Calculated properties

Ba2PdAu6Si [R-3m], neutral Ba interstitial, 30-atom cell, from the pure elements | r2SCAN-L (remark: doubtful: it includes the strain energy of another functional's geometry) | defect formation enthalpy ΔHf: 0.3 eV
H4Na2Pd [I4/mmm] | evGW0@r2SCAN | calculated widest DOS gap near the Fermi level EF: 4.178 eV | calculated occupied-unoccupied gap: 4.178 eV
Ge2Rh5Si [Pmc2_1] | HSE06 | enthalpy of formation: -0.8 eV per atom
2H-WSe2 [P63/mmc], Ni substituting for W, 1 in 18 | LDA (remark: doubtful: the moment doesn't fit the electron count, so bands are partly filled on this k-mesh) | total spin moment per cell: 3.496 Bohr magnetons | largest atomic spin magnetic moment: 1.039 Bohr magnetons
CdS2Zn(010) surface [Pmc2_1], 13.8 Å thin film | HISS (remark: doubtful: it includes the strain energy of another functional's geometry) | surface energy per unit area: 0.5 J m⁻²
LiCrSe2 [R-3m], (11-20) surface, 3.7 Å film | r2SCAN | total magnetic moment per atom: 0.8 μ_B/atom
Ca2Cu3O5 [Cmmm] | WC | average volume per atom: 12 Å³ per atom
Nb2Ru5Ta(100) surface [Pbam], 8.1 Å thin film | r2SCAN+SOC (remark: doubtful: it includes the strain energy of another functional's geometry) | surface energy per unit area: 3.0 J m⁻²
Ni3Sc2Zn [P6_3/mmc], Sc-site Mg, 1-in-12 replacement | LDA (remark: doubtful: it includes the strain energy of another functional's geometry) | ΔE_sub: 0.6 eV
Ba3Hf2O9Y [P-3m1], neutral vacant Hf site, cell size N_atoms = 30 | r2SCAN+rVV10 | electronic DOS in a window of about ±0.4 eV centered on the Fermi energy: 0.971 states/eV per atom
CdCsF6NiRb [F-43m] | r2SCAN (remark: not the ground state) | electron band mass: 1.38 mₑ
YTaAl [P4/nmm], (100) surface, 4.1 Å film | r2SCAN | electron work function: 3.4 eV
B4Ca2CoRu3 [P-4m2], Ru-site Pd (site 3 of 3), 1-in-12 replacement | HSE06 (remark: doubtful: it includes the strain energy of another functional's geometry) | ΔE_sub: -0.2 eV
CuNi2 [I4_1/amd] | MACE-MPA-0 (machine-learned potential) | average volume per atom: 11 Å³ per atom
LaRu4Cu3O12 [Im-3], S substituting for O, 1 in 24 | HSE06 (remark: doubtful: the cell isn't fully relaxed) | electronic DOS in a window of about ±0.4 eV centered on the Fermi energy: 0.323 states/eV per atom
B6LaY2 [R-3m] | PET-OMat-S (machine-learned potential) | average volume per atom: 13 Å³ per atom